First-principles data

crystal	space group	system	method	ionisation energy [eV]
RbMnF<sub>4</sub>·H<sub>2</sub>O (101) surface	C2/c	Rb-terminated, with FH beneath, from the bulk band edges	r2SCAN+U	5.9
O<sub>2</sub>RbYb (10-14) surface	R-3m	O-terminated, with RbYb beneath, from the bulk band edges	r²SCAN	3.0
CuMnO<sub>4</sub>V (100) surface	Cmcm	terminated by half a plane of O, with CuMnVO<sub>2</sub>, 2 O and CuMnVO<sub>2</sub> beneath, from the bulk band edges	r2SCAN+U	5.3
Ba2VS4	P21/m	(010) surface, ending in half a plane of S over Ba2VS2 and 2 S, from the bulk band edges	r2SCAN+rVV10	4.3
CsSbSe<sub>2</sub> (100) surface	P2<sub>1</sub>/c	CsSe-terminated, with Se beneath, from the bulk band edges	r2SCAN+rVV10	4.2
N<sub>6</sub>WZr<sub>3</sub> (110) surface	Cmc2<sub>1</sub>	N-terminated, with ZrN beneath, from the bulk band edges	r²SCAN	5.5
AgAlSe<sub>4</sub>Zn<sub>2</sub> (101) surface	I-42m	terminated by half a plane of Ag, with Se beneath, from the bulk band edges	r²SCAN	5.8
Ruddlesden-Popper Ba2SnO4	I4/mmm	(001) surface, ending in O over Ba, from the bulk band edges	HSE	4.7